DFT results

r2SCAN run on CuAu8In2 [Immm] finished: In 5p PDOS per atom integrated over occupied states = 2.3, EF-referenced center of mass of the occupied In 5p partial DOS = -3.99 eV
r2SCAN run on strontium indium fluoride (SrInF5) [No. 15] finished: In 5s PDOS per atom integrated over occupied states = 0.4, occupied In 5s band centre relative to the VBM = -4.20 eV, In 5p PDOS per atom integrated over occupied states = 0.5, occupied In 5p band centre relative to the VBM = -2.63 eV, F 2p PDOS per atom integrated over occupied states = 5.7, occupied F 2p band centre relative to the VBM = -1.39 eV
r2SCAN+rVV10 run on Mg3InBi intermetallic [No. 2] finished: In 5s PDOS per atom integrated over occupied states = 1.6, EF-referenced center of mass of the occupied In 5s partial DOS = -5.42 eV, In 5p PDOS per atom integrated over occupied states = 3.0, EF-referenced center of mass of the occupied In 5p partial DOS = -2.69 eV, Bi 6s PDOS per atom integrated over occupied states = 1.9, EF-referenced center of mass of the occupied Bi 6s partial DOS = -11.22 eV
r2SCAN run on Zr2Pd2In intermetallic [No. 127] finished: Zr 4d PDOS per atom integrated over occupied states = 2.9, EF-referenced center of mass of the occupied Zr 4d partial DOS = -2.42 eV, Pd 4d PDOS per atom integrated over occupied states = 9.2, EF-referenced center of mass of the occupied Pd 4d partial DOS = -3.97 eV, In 5s PDOS per atom integrated over occupied states = 1.2, EF-referenced center of mass of the occupied In 5s partial DOS = -6.01 eV
r2SCAN+rVV10 run on calcium hafnium sulfide (CaHf8S16) [No. 164] finished: Hf 5d PDOS per atom integrated over occupied states = 2.7, S 3p PDOS per atom integrated over occupied states = 4.6, EF-referenced center of mass of the occupied S 3p partial DOS = -4.16 eV
r2SCAN run on CaLaPd4Ga2 intermetallic [No. 187] finished: Ga 4s PDOS per atom integrated over occupied states = 1.3, EF-referenced center of mass of the occupied Ga 4s partial DOS = -6.70 eV, Ga 4p PDOS per atom integrated over occupied states = 2.2, EF-referenced center of mass of the occupied Ga 4p partial DOS = -2.87 eV
r2SCAN run on Sc6RuAl intermetallic [No. 139] finished: Sc 3d PDOS per atom integrated over occupied states = 1.8, EF-referenced center of mass of the occupied Sc 3d partial DOS = -1.29 eV, Ru 4d PDOS per atom integrated over occupied states = 7.5, EF-referenced center of mass of the occupied Ru 4d partial DOS = -2.20 eV, Al 3p PDOS per atom integrated over occupied states = 2.6, EF-referenced center of mass of the occupied Al 3p partial DOS = -2.40 eV
r2SCAN run on Ba6Gd2W3O18 [R-3m] finished: W 5d PDOS per atom integrated over occupied states = 3.1, occupied W 5d band centre relative to the VBM = -4.06 eV, O 2p PDOS per atom integrated over occupied states = 5.0, occupied O 2p band centre relative to the VBM = -2.06 eV
r2SCAN run on V2CrGe [P42/mmc] finished: Ge 4p PDOS per atom integrated over occupied states = 3.2, EF-referenced center of mass of the occupied Ge 4p partial DOS = -3.82 eV
r2SCAN run on V2Pd8Sn intermetallic [No. 12] finished: V 3d PDOS per atom integrated over occupied states = 3.7, EF-referenced center of mass of the occupied V 3d partial DOS = -1.82 eV, Pd 4d PDOS per atom integrated over occupied states = 9.3, EF-referenced center of mass of the occupied Pd 4d partial DOS = -3.09 eV, Sn 5s PDOS per atom integrated over occupied states = 1.4, EF-referenced center of mass of the occupied Sn 5s partial DOS = -8.06 eV
r2SCAN run on CaYIn6 intermetallic [No. 123] finished: Y 4d PDOS per atom integrated over occupied states = 2.3, EF-referenced center of mass of the occupied Y 4d partial DOS = -2.21 eV, In 5s PDOS per atom integrated over occupied states = 1.2, EF-referenced center of mass of the occupied In 5s partial DOS = -5.34 eV, In 5p PDOS per atom integrated over occupied states = 2.1, EF-referenced center of mass of the occupied In 5p partial DOS = -2.95 eV
r2SCAN+rVV10 run on lead yttrium indium sulfide (Pb2YInS5) [No. 36] finished: Pb 6s PDOS per atom integrated over occupied states = 1.9, occupied Pb 6s band centre relative to the VBM = -6.71 eV, Pb 6p PDOS per atom integrated over occupied states = 1.4, Y 4d PDOS per atom integrated over occupied states = 1.7, In 5s PDOS per atom integrated over occupied states = 0.9, occupied In 5s band centre relative to the VBM = -6.43 eV
r2SCAN run on Hf2Ni2GaSb [I-42d] finished: Hf 5d PDOS per atom integrated over occupied states = 3.1, occupied Hf 5d band centre relative to the VBM = -2.23 eV, Ni 3d PDOS per atom integrated over occupied states = 8.8, occupied Ni 3d band centre relative to the VBM = -2.19 eV, Ga 4s PDOS per atom integrated over occupied states = 1.2, occupied Ga 4s band centre relative to the VBM = -6.46 eV
r2SCAN+U run on calcium scandium plutonium oxide (Ca2ScPuO6) [No. 14] finished: Sc 3d PDOS per atom integrated over occupied states = 1.2, occupied Sc 3d band centre relative to the VBM = -2.77 eV, Pu 6d PDOS per atom integrated over occupied states = 1.6, occupied Pu 6d band centre relative to the VBM = -3.31 eV, Pu 5f PDOS per atom integrated over occupied states = 4.6, occupied Pu 5f band centre relative to the VBM = -1.63 eV
r2SCAN run on Zr4AuGa intermetallic [No. 124] finished: Ga 4p PDOS per atom integrated over occupied states = 2.5, EF-referenced center of mass of the occupied Ga 4p partial DOS = -2.10 eV
r2SCAN+rVV10 run on CsBSe3 [No. 14] finished: Cs 5p PDOS per atom integrated over occupied states = 6.0, occupied Cs 5p band centre relative to the VBM = -8.37 eV, B 2p PDOS per atom integrated over occupied states = 2.3, Se 4p PDOS per atom integrated over occupied states = 4.3, occupied Se 4p band centre relative to the VBM = -2.80 eV
r2SCAN run on Ta2MoMn intermetallic [No. 225] finished: Ta 5d PDOS per atom integrated over occupied states = 3.9, EF-referenced center of mass of the occupied Ta 5d partial DOS = -2.30 eV, Mo 4d PDOS per atom integrated over occupied states = 5.5, EF-referenced center of mass of the occupied Mo 4d partial DOS = -2.19 eV, Mn 3d PDOS per atom integrated over occupied states = 5.9, EF-referenced center of mass of the occupied Mn 3d partial DOS = -1.58 eV
r2SCAN run on neptunium copper germanide (NpCu2Ge2) [No. 139] finished: Np 6d PDOS per atom integrated over occupied states = 2.5, EF-referenced center of mass of the occupied Np 6d partial DOS = -3.21 eV, Np 5f PDOS per atom integrated over occupied states = 4.1, EF-referenced center of mass of the occupied Np 5f partial DOS = -0.99 eV, Cu 3d PDOS per atom integrated over occupied states = 9.7, EF-referenced center of mass of the occupied Cu 3d partial DOS = -3.57 eV
r2SCAN run on Zr3As2P [No. 164] finished: P 3p PDOS per atom integrated over occupied states = 3.8, EF-referenced center of mass of the occupied P 3p partial DOS = -4.34 eV
r2SCAN run on actinium magnesium vanadium oxide (Ac3Mg2VO9) [No. 164] finished: O 2p PDOS per atom integrated over occupied states = 4.9, occupied O 2p band centre relative to the VBM = -2.36 eV
r2SCAN run on CsRbGeO2S [C2/m] finished: Cs 5p PDOS per atom integrated over occupied states = 5.9, occupied Cs 5p band centre relative to the VBM = -7.48 eV, Rb 4p PDOS per atom integrated over occupied states = 6.0, occupied Rb 4p band centre relative to the VBM = -9.89 eV, Ge 4s PDOS per atom integrated over occupied states = 0.7, occupied Ge 4s band centre relative to the VBM = -7.39 eV
r2SCAN+rVV10 run on rhodium vanadium telluride (RhVTe4) [No. 8] finished: Rh 4d PDOS per atom integrated over occupied states = 8.3, EF-referenced center of mass of the occupied Rh 4d partial DOS = -2.93 eV, V 3d PDOS per atom integrated over occupied states = 3.9, EF-referenced center of mass of the occupied V 3d partial DOS = -1.59 eV, Te 5s PDOS per atom integrated over occupied states = 1.8, EF-referenced center of mass of the occupied Te 5s partial DOS = -11.36 eV
r2SCAN run on Y3Cu8In intermetallic [No. 160] finished: In 5p PDOS per atom integrated over occupied states = 2.7, EF-referenced center of mass of the occupied In 5p partial DOS = -2.88 eV
r2SCAN run on Mn2Al intermetallic [No. 63] finished: Mn 3d PDOS per atom integrated over occupied states = 5.7, EF-referenced center of mass of the occupied Mn 3d partial DOS = -2.88 eV, Al 3p PDOS per atom integrated over occupied states = 2.7, EF-referenced center of mass of the occupied Al 3p partial DOS = -3.41 eV
r2SCAN run on Ca2Ge(PO4)2·2H2O [P-1] finished: P 3p PDOS per atom integrated over occupied states = 1.1, occupied P 3p band centre relative to the VBM = -5.89 eV, O 2p PDOS per atom integrated over occupied states = 5.1, occupied O 2p band centre relative to the VBM = -3.97 eV
r2SCAN run on La2Ni4AuSn3 [P-4m2] finished: Au 5d PDOS per atom integrated over occupied states = 9.6, EF-referenced center of mass of the occupied Au 5d partial DOS = -4.81 eV, Sn 5s PDOS per atom integrated over occupied states = 1.4, EF-referenced center of mass of the occupied Sn 5s partial DOS = -7.76 eV, Sn 5p PDOS per atom integrated over occupied states = 3.0, EF-referenced center of mass of the occupied Sn 5p partial DOS = -2.77 eV
r2SCAN run on lithium actinium platinum oxide (LiAc2PtO6) [No. 14] finished: Pt 5d PDOS per atom integrated over occupied states = 7.3, EF-referenced center of mass of the occupied Pt 5d partial DOS = -4.55 eV, Ac 6d PDOS per atom integrated over occupied states = 1.0, EF-referenced center of mass of the occupied Ac 6d partial DOS = -3.10 eV, Ac 5f PDOS per atom integrated over occupied states = 0.4, EF-referenced center of mass of the occupied Ac 5f partial DOS = -2.85 eV
r2SCAN+rVV10 run on potassium protactinium plutonium sulfide (KPaPuS4) [No. 74] finished: Pu 5f PDOS per atom integrated over occupied states = 5.3, occupied Pu 5f band centre relative to the VBM = -1.28 eV, S 3p PDOS per atom integrated over occupied states = 4.6, occupied S 3p band centre relative to the VBM = -3.50 eV
r2SCAN+U run on NaTiVF6 [C2/c] finished: Ti 3d PDOS per atom integrated over occupied states = 1.9, occupied Ti 3d band centre relative to the VBM = -4.13 eV, V 3d PDOS per atom integrated over occupied states = 3.4, occupied V 3d band centre relative to the VBM = -0.74 eV, F 2p PDOS per atom integrated over occupied states = 5.7, occupied F 2p band centre relative to the VBM = -6.25 eV
r2SCAN+U run on Ca2CoTe4O10Cl2 [No. 2] finished: Co 3d PDOS per atom integrated over occupied states = 7.2, occupied Co 3d band centre relative to the VBM = -2.35 eV, Te 5s PDOS per atom integrated over occupied states = 1.4, occupied Te 5s band centre relative to the VBM = -8.56 eV, Te 5p PDOS per atom integrated over occupied states = 1.9, occupied Te 5p band centre relative to the VBM = -4.55 eV
r2SCAN+rVV10 run on OsOCl2 [Immm] finished: Os 5d PDOS per atom integrated over occupied states = 6.0, occupied Os 5d band centre relative to the VBM = -3.63 eV, O 2p PDOS per atom integrated over occupied states = 4.7, occupied O 2p band centre relative to the VBM = -5.44 eV, Cl 3p PDOS per atom integrated over occupied states = 5.2, occupied Cl 3p band centre relative to the VBM = -4.58 eV
r2SCAN run on yttrium platinum arsenide (Y5Pt2As) [No. 140] finished: Y 4d PDOS per atom integrated over occupied states = 2.0, EF-referenced center of mass of the occupied Y 4d partial DOS = -2.18 eV, Pt 5d PDOS per atom integrated over occupied states = 8.9, EF-referenced center of mass of the occupied Pt 5d partial DOS = -3.77 eV, As 4s PDOS per atom integrated over occupied states = 1.6, EF-referenced center of mass of the occupied As 4s partial DOS = -11.10 eV